At the r²SCAN+rVV10 level, CaC2S2O6F6 (calcium trifluoromethanesulfonate) (space group R-3) shows a C11 of 12.5 GPa, a C12 of 1.9 GPa, a C13 of 8.7 GPa, a C33 of 31.0 GPa, a C44 of 8.3 GPa and a C14 of 0.8 GPa.

At the r²SCAN+rVV10 level, OsC3O3Cl2 (space group C2/m) shows an electron effective mass mn* (density of states) of 3.9 m_e, an effective density of states in the conduction band at 300 K of 1.9e+20 cm⁻³, an energy offset of the second conduction band from the first of 0.59 eV, a hole effective mass mh* of 6.6 m_e, a hole density-of-states effective mass of 8.6 m_e and a valence band effective density of states Nv at 300 K of 6.4e+20 cm⁻³.

At the r²SCAN level, Ca5PdPt2 (space group I4/mcm) shows an ε″ (interband, 3 eV) of 6.7 and an ε″ (interband, 5 eV) of 4.9.

According to r²SCAN+U, MnF3 (manganese trifluoride) (space group C2/c) has an effective mass of electrons of 1.70 m_e.